Q: What does r²SCAN give for Mn substituting for Si at the B20 CoSi(001)/Ti-terminated TiN(111) coincidence interface (interfacial solute density of one atom per 1.15 nm², 6:15 surface cells in coincidence at 0°, TiN side strained by 1.5% and -2.4%) (remark: not checked against measurements; an idealized interface, with no sites tried inside the TiN; r2SCAN probably overstates its magnetism; the host has moments that may be an artifact; the interface was relaxed in a higher electronic state)?
A: The lowest segregation energy, referenced to a substitutional site in bulk CoSi (negative values favour segregation) is -0.80 eV.